Formula & Case & Functional & Remark & Result \\
\hline
amorphous In-Ga-Zn oxide (In:Ga:Zn = 2:1:3) & In atom (bonded to 5 O; to 6 O without the defect; 2.58 Å from the defect) at an O vacancy holding two H (charge 0; as two H on metals; the missing O was bonded to 4 In; nearest metals In at 2.2 Å, In at 2.3 Å, In at 2.4 Å, In at 2.8 Å and Zn at 3.0 Å) & LAK on r2SCAN geometries & such values missed their lab check, which had only other elements; a learned potential made the glass; the sign means little, as η is near 1 & quadrupole coupling C_Q of ¹¹⁵In -196 MHz \\
single Nb atom on suspended single-layer GaSe with one V_Se in the top face & - & HSE06+rVV10 on r2SCAN+rVV10 geometries & not checked against measurements; a trap on the path costs more to leave; from below, a trap on the path costs more to leave; assumes that the spin changes freely; leaving the opening costs more & barrier to pass through the sheet from where it lands (from above) 2.19 eV \\